Calculated properties

r2SCAN+rVV10 run on (101) surface of α-cristobalite SiO2 with 4.9 Q³ silanols/nm², band of the rock of NH2 bonded to N and Ru (mixed with the twist of NH2 bonded to N and Ru; one mode per cell) at the reacting site after the step O-Ru(EtCp)* + N2H4 → O-Ru(NHNH2)* + EtCpH (earlier: Ru(EtCp)(dmpd) binds at O-H and loses dmpd as Hdmpd; dmpd = 2,4-dimethylpentadienyl), cell covering 1.6 square nanometres (remark: the product may have lower forms; less sure, as it couples to atoms that were held) finished: proportion of the band due to the named motion = 51 %
r2SCAN+rVV10 run on β-Si3N4(0001) with 6.0 NH2 and 6.0 NH per nm², band of the rock of CH3 bonded to Si (the higher in wavenumber of 2 such; 2 modes per cell) at the reacting site after the step N-H* + SiMe3(NMe2) → N-SiMe2(NMe2)* + CH4, 1.5 nm² cell (remark: the product may have lower forms) finished: proportion of the band due to the named motion = 56 %
r2SCAN+rVV10 run on hydroxylated α-Al2O3(0001), with 15.3 bridging OH per nm², band of the rock of CH3 bonded to Si (mixed with the bend of OH bonded to two Al; the highest in wavenumber of 3 such; 3 modes per cell) at the reacting site before the step O-SiMe3* + TiCl4 → O-TiCl3* + SiMe3Cl (earlier: SiMe3(NMe2) binds at O-H and loses NMe2 as HNMe2), 1.4 nm² cell finished: proportion of the band due to the named motion = 51 %